| crystal | space group | case | method | result |
|---|---|---|---|---|
| ZrVSe4 | P2/m | 2D sheet, number of layers: 1 | rVV10+SOC | net magnetic moment 0.2 μB/atom |
| Ta2RuCoNi4 | Cmmm | - | DFT (PBEsol) | formation energy -0.3 eV/atom |